GW (G₀W₀@PBE) gives HfGeO4 in Cmmm (+5.4% shear strain between [001] and [100]) a theoretical minimum direct energy gap of 3.231 eV. PET-OMat-S (machine-learned potential) gives Co2MoVAs4 in P-6m2 a formation energy of -0.3 eV atom⁻¹. DFT (PBEsol) gives Pt2NiAg2Cu7 in Pmmm (-3.6% biaxial strain in the (001) plane) a distance from copper to the furthest atom in its first coordination sphere of 2.774 Å and a strain along the (001) plane normal of 4.933 %. DFT-LDA predicts that Ge2Si in I-4m2 (-1% biaxial strain in the (001) plane) has a lowest zone-center optical phonon frequency (negative if imaginary) of 78.89 cm-1.